formula, space group, system, method, result
silver bifluoride, "P63/mmc, No. 194", +0.8% isotropic strain within the (0001) plane, MS1, electron effective mass 0.58 m_e
BaCuPS4, "I-4, No. 82", +3% isotropic strain within the (001) plane, DFT (r2SCAN), mean atomic volume 26.3 Å³ per atom